Task: estimate the PBEsol result for MnSi in No. 194 (started as NiAs type) (remark: doubtful).
Answer: total magnetic moment per atom 0.07 μ_B/atom
In experiments on MnSi (P213), the saturation moment per atom is 0.2 μB (magnetization measurement).

Q: What does PBEsol give for AuCr₂GaO₄ in No. 12 (remark: not the ground state)?
A: The total magnetic moment per atom is 0.71 μ_B/atom.